First-principles data

LAK gives SnSi4C5 in R3m a hole effective mass (harmonic mean over directions) of 0.630 m_e.

DFT-PBE gives K3Mn2Cl7 in I4/mmm a lattice parameter along the a axis of 5.063 Å, a unit-cell edge length c of 25.62 Å, a density of 2.403 g/cc and an average nearest-neighbour interatomic distance of 2.699 Å. In the lab, it shows a = 5.027, c = 25.325 Å (K3Mn2Cl7 type, tetragonal, X-ray powder diffraction) and a density of 2.45 g/cm³ (K3Mn2Cl7 type, tetragonal, pycnometry).

hybrid DFT (HSE06) gives YIn2N3 in Immm a calculated lowest direct bandgap of 1.453 eV.

DFT-PBE predicts that AlAsInP in Pm has a ΔHf of -0.38 eV atom⁻¹.